DFT (PBEsol) predicts that VFe2 in Fd-3m, cubic (remark: doubtful) has a bulk elastic modulus of 224 GPa.

GFN1-xTB (tight binding) gives a freestanding sheet of GaB3N2P2 (-2% uniaxial strain in its plane, at right angles to a shortest lattice vector) a total energy per atom referenced to zero strain of 4.080 meV atom⁻¹ and a uniaxial membrane stress (negative in compression) of -3.197 N/m.

HSE06 hybrid DFT gives Sc5CuSe6S2 in R3m, rhombohedral (+0.5% biaxial strain in the (0001) plane) a lattice strain Δd/d0 of the (0001) planes of -0.435 %.

PET-OMat-S (machine-learned potential) gives TiCoP in F-43m, cubic a longitudinal acoustic velocity (polycrystalline average) of 7.478 km s⁻¹, a polycrystalline shear wave velocity of 4.212 km s⁻¹ and a Debye temperature derived from elastic moduli of 586.5 K.

DD-PBE0 predicts that SNF3 in Pnma, orthorhombic (at 2 GPa) has a calculated electronic band gap of 9.3 eV.

optB86b-vdW gives LuPd5Al2 in I4/mmm (on the lattice of NpPd5Al2) a density of states N(E) averaged over approximately EF ± 0.2 eV of 0.275 states/eV per atom.

PBEsol+DMFT gives VPt7 in Fm-3m a calculated electronic band gap of 0.0 eV.

PBEsol+D3(BJ) predicts that Ba4N2S in Fd-3m, cubic has a formation enthalpy of -1.2 eV atom⁻¹.

HSE06+D3 predicts that C6H6BIO2 in P-1, triclinic (at 1.5 GPa) has a calculated electronic band gap of 4.2 eV.

DFT (PBEsol) gives TiCr2 in Fd-3m a density of states N(E) averaged over approximately EF ± 0.2 eV of 0.544 states/eV per atom.

PBE0-1/3 gives Cu2Mo2O7 in P-1, triclinic a calculated lowest direct bandgap of 3.794 eV, a modulus of rigidity (Hill average) of 16.17 GPa, a Young's modulus E in the Hill approximation of 44.70 GPa, a Poisson's ratio (Voigt–Reuss–Hill average) of 0.382, a longitudinal acoustic velocity (polycrystalline average) of 4.129 km s⁻¹ and a polycrystalline shear wave velocity of 1.804 km s⁻¹.

PBEsol+SOC predicts that Fe6CSi2 in P-62m (spins ferromagnetic) has a net spin moment of 1.3 μ_B/atom.